Calculated properties

DD-PBE0 on HSE06 geometries predicts that the V$_{\mathrm{In}}$–Zr$_{\mathrm{In}}$ complex in bixbyite indium sesquioxide (Ia$\bar{3}$) (charge -1, spin 1/2, on the In site with 6 O at a mean 2.18 Å and the In site with 6 O at a mean 2.19 Å, about C1 symmetry, nucleus: In with 6 O at 2.10 to 2.27 Å, 2.22 Å from the atom with the most spin) (remark: this charge is never the stable one; the sign means little, as η is near 1) has a ¹¹⁵In nuclear quadrupole coupling constant of 192 MHz.